First-principles data

CuRhIrSi (space group #216) was studied in RPA@r2SCAN, where its formation enthalpy equals -0.44 eV/atom. LuLiTe<sub>2</sub> (space group #166) was studied in DFT-HSE06 (remark: doubtful: it includes the strain energy of another functional's geometry), where its formation enthalpy equals -1.46 eV/atom. Within DFT-PBEsol, Cd<sub>2</sub>Ir (space group #225) is found to have a formation enthalpy of 0.36 eV/atom. Within vdW-DF-cx, RhLiS<sub>2</sub> (space group #164) is found to have a formation enthalpy of -1.02 eV/atom. Within SevenNet-l3i5 (machine-learned potential), HfBa<sub>2</sub>S<sub>2</sub>Te<sub>2</sub> (space group #139) is found to have a formation enthalpy of -1.76 eV/atom. Within DFT-HSE06, Al<sub>7</sub>Cu<sub>2</sub> (space group #162) (remark: doubtful: it includes the strain energy of another functional's geometry) is found to have a formation enthalpy of -0.04 eV/atom. Within DFT-r2SCAN, BaSrMo2O8 (space group Pm) is found to have a formation enthalpy of -2.69 eV/atom. cobalt metaphosphate (CoP<sub>2</sub>O<sub>6</sub>) (space group #162) was studied in DFT (LDA) (remark: not the ground state; doubtful: it includes the strain energy of another functional's geometry), where its formation enthalpy equals -1.99 eV/atom. ZnCuAgSiSe<sub>4</sub> (space group #82) was studied in DFT (LDA), where its formation enthalpy equals -0.34 eV/atom. Within optPBE-vdW, WTaAs<sub>2</sub> (space group #44) is found to have a formation enthalpy of -0.14 eV/atom. L12 Zn<sub>3</sub>Nb was studied in MACE-MPA-0 (machine-learned potential), where its formation enthalpy equals -0.17 eV/atom. CoNi3S4 (space group P-43m) was studied in r2SCAN+rVV10, where its formation enthalpy equals -0.47 eV/atom. RbNaCaH4 (space group I4mm) was studied in DFT-r2SCAN, where its formation enthalpy equals -0.34 eV/atom. Within AM05, gold indium aluminum telluride (AuIn4AlTe8) (space group P-42m, tetragonal) (remark: doubtful: it includes the strain energy of another functional's geometry) is found to have a formation enthalpy of -0.27 eV/atom. Zr<sub>3</sub>Mg (space group #194) was studied in DFT-PBEsol, where its formation enthalpy equals 0.04 eV/atom. Within PET-MAD-S 1.6 (machine-learned potential), Ge2BiSbS5 (space group Cm) is found to have a formation enthalpy of -0.26 eV/atom. Within DFT-PBEsol, TiHf<sub>2</sub>CN<sub>2</sub> (space group #139) is found to have a formation enthalpy of -1.67 eV/atom. Within MS-B86bl, RuLaBa<sub>2</sub>O<sub>6</sub> (space group #2) (remark: not the ground state) is found to have a formation enthalpy of -2.32 eV/atom. Sb<sub>3</sub>AlSe<sub>2</sub>S<sub>2</sub>Te<sub>2</sub> (space group #8) was studied in DFT (LDA) (remark: doubtful: it includes the strain energy of another functional's geometry), where its formation enthalpy equals -0.34 eV/atom. V<sub>2</sub>HfO (space group #65) was studied in DFT-PBEsol, where its formation enthalpy equals -1.11 eV/atom. Within DFT-PBEsol, SnCu<sub>2</sub>MgSe<sub>3</sub>Te (space group #8) is found to have a formation enthalpy of -0.42 eV/atom. Cd<sub>3</sub>Mg<sub>2</sub>S<sub>3</sub>Se<sub>2</sub> (space group #160) was studied in OFR2 (remark: doubtful: it includes the strain energy of another functional's geometry), where its formation enthalpy equals -0.99 eV/atom. SnHgCu<sub>2</sub>S<sub>3</sub>Te (space group #8) was studied in DFT-HSE06, where its formation enthalpy equals -0.35 eV/atom. Within RPA@r2SCAN, SrPb2F6 (space group Immm) is found to have a formation enthalpy of -3.05 eV/atom. Mo<sub>2</sub>ZrHfSi<sub>2</sub> (space group #107) was studied in MS0 (remark: doubtful: it includes the strain energy of another functional's geometry), where its formation enthalpy equals -0.53 eV/atom. Ag<sub>2</sub>SrP<sub>2</sub> (space group #139) was studied in DFT-r2SCAN, where its formation enthalpy equals -0.51 eV/atom. Cd<sub>2</sub>SrO<sub>3</sub> (space group #71) was studied in r2SCAN+D4, where its formation enthalpy equals -1.79 eV/atom. CuPtCoTi (space group #216) was studied in DFT (LDA) (remark: doubtful: it includes the strain energy of another functional's geometry), where its formation enthalpy equals -0.45 eV/atom. Within PET-OMat-S (machine-learned potential), Cd<sub>4</sub>SSe<sub>2</sub>Te (space group #160) is found to have a formation enthalpy of -0.57 eV/atom. Within DFT-HSE06, TaLaBa<sub>2</sub>O<sub>6</sub> (space group #225) is found to have a formation enthalpy of -3.17 eV/atom. PtTaSi (space group #62) was studied in DFT-r2SCAN, where its formation enthalpy equals -0.75 eV/atom. Within DFT (LDA), Ni<sub>2</sub>CoSi<sub>6</sub> (space group #164) (remark: doubtful: it includes the strain energy of another functional's geometry) is found to have a formation enthalpy of -0.54 eV/atom.